Calculated properties

| Formula | System | Functional | Remark | Magnetic moment of the Ni solute [Bohr magnetons] |
|---|---|---|---|---|
| fcc Rh Σ5 (310)[001] symmetric tilt grain boundary with Ni segregant | on Rh sites, solute coverage 4.38 atoms/nm² | DFT-PBEsol | the functionals differ on the solute's moment | 0.00 |